Ir(Me-amd)(CO)2 adsorbed on Ir(111) precovered with 5.0 C2H5 per nm², 1.61 nm² cell, Me-amd: N,N'-dimethylacetamidinate
functional: rev-vdW-DF2
C–O bond length in the adsorbate: 1.19 Å

Rh(CH2CHCH2)(CO)2 adsorbed on Si-terminated MnP-type RhSi(011) (axes b < a < c) precovered with 3.8 N(CH3)2 per nm², 1.58 nm² cell
functional: rev-vdW-DF2
C–O bond length in the adsorbate: 1.19 Å